DFT results

Q: What does r2SCAN with HSE06's shift give for melt-quenched amorphous Bi0.68Pb0.32Ox (remark: a learned potential made the glass)?
A: The calculated optical band gap (Tauc) is 2.82 eV and the optical constant n at 633 nm is 2.328.

Task: estimate the r2SCAN with HSE06's shift result for melt-quenched amorphous Si0.58B0.3Ba0.06Ge0.06Ox (remark: a learned potential made the glass).
Answer: calculated optical band gap (Tauc) 6.60 eV and optical constant n at 633 nm 1.502

Task: estimate the r2SCAN with HSE06's shift result for melt-quenched amorphous Ta0.52Ba0.3Te0.18Ox (remark: a learned potential made the glass).
Answer: calculated optical band gap (Tauc) 4.29 eV and optical constant n at 633 nm 1.968

Task: estimate the r2SCAN with HSE06's shift result for melt-quenched amorphous Ga0.57Ge0.23W0.2Ox (remark: a learned potential made the glass).
Answer: calculated optical band gap (Tauc) 4.26 eV and optical constant n at 633 nm 1.869

Task: estimate the r2SCAN with HSE06's shift result for amorphous Ge40As25Se35 (remark: a learned potential made the glass; this method failed a lab check: Tauc gap, between like materials).
Answer: calculated optical band gap (Tauc) 0.722 eV

Task: estimate the r2SCAN with HSE06's shift result for melt-quenched amorphous Sb0.44S0.39Te0.17 (remark: a learned potential made the glass; this method failed a lab check: Tauc gap, between like materials).
Answer: calculated optical band gap (Tauc) 0.933 eV

Task: estimate the r2SCAN with HSE06's shift result for melt-quenched amorphous tin indium oxide (In/(Sn+In) = 0.38) (remark: a learned potential made the glass).
Answer: calculated optical band gap (Tauc) 2.10 eV and optical constant n at 633 nm 2.112

Task: estimate the r2SCAN with HSE06's shift result for melt-quenched amorphous aluminum silicon oxynitride (Al0.5Si0.5O0.875N0.583) (remark: a learned potential made the glass).
Answer: calculated optical band gap (Tauc) 5.35 eV and optical constant n at 633 nm 1.803

Task: estimate the r2SCAN with HSE06's shift result for amorphous Ge19Te43S38 (remark: a learned potential made the glass; this method failed a lab check: Tauc gap, between like materials).
Answer: calculated optical band gap (Tauc) 0.971 eV

Task: estimate the r2SCAN with HSE06's shift result for amorphous As34Te50Se16 (remark: a learned potential made the glass; this method failed a lab check: Tauc gap, between like materials).
Answer: calculated optical band gap (Tauc) 0.801 eV

Task: estimate the r2SCAN with HSE06's shift result for amorphous Ge37S63 (remark: a learned potential made the glass; this method failed a lab check: Tauc gap, between like materials).
Answer: calculated optical band gap (Tauc) 2.31 eV

Q: What does r2SCAN with HSE06's shift give for melt-quenched amorphous Si0.5B0.38P0.12Ox (remark: a learned potential made the glass)?
A: The calculated optical band gap (Tauc) is 8.14 eV and the optical constant n at 633 nm is 1.465.